First-principles data

Formula  Symmetry  System  Theory  Remark  Result
V3S4  C2/m, #12  (010) surface plane, 7.9 Å thick  SOGGA  not the ground state; doubtful: it includes the strain energy of another functional's geometry  surface energy 1.3 J/m2
MnHfF6  Fm-3m, #225  neutral F-site vacancy, calculated in a cell of 32 atoms  PBEsol+DMFT  -  largest lasting moment of a d shell in the paramagnet 4.916 μB; largest instantaneous moment of a d shell 4.925 μB